DFT results

Q: What does PBEsol give for random vacancies on the Ni sublattice of orthorhombic NiSi (Pnma, no. 62) (Ni-site fraction 12%, overall site fraction 6.2/100) (remark: a cell changed shape, which a film might not allow)?
A: The N(E$_F$) is 0.28 states/(eV atom).